At the r²SCAN+rVV10 level, rearranged bare monoclinic HfO2(001) after adsorption of 5.7 HCl/nm² (1.05 nm² cell) (remark: a rebuilt layer, which a real surface needn't reach) shows a q_O from Bader analysis before modification, averaged over surface O that will bond to 1 added H of -1.27 e, a mean Bader charge of surface O bonded to 1 added H, after modification of -1.30 e, a starting mean length of the surviving O–Hf back bonds at surface O to which 1 added H will be bonded of 1.955 Å and a mean d(O–Hf) of intact back bonds, post-modification, surface O with 1 added H of 2.097 Å.